At the r2SCAN meta-GGA level, the (110) surface of Sr2CoO4 (space group I4/mmm) shows a surface energy σ of 0.85 J/m².
At the r2SCAN meta-GGA level, a (411)-oriented surface of aluminate sodalite Ca4Al6O12S (remark: may be polar) shows a surface energy σ of 1.57 J/m².